Computed values

Compound; Space group; Theory; Result
TiNiRuAl; F-43m, cubic; r2SCAN meta-GGA; "C11 276 GPa; C12 158 GPa; C44 117 GPa"
Pd5GeSb; P4/mmm; r2SCAN meta-GGA; "C11 214 GPa; C12 145 GPa; C13 129 GPa; C33 216 GPa; C44 50.2 GPa; C66 70.3 GPa"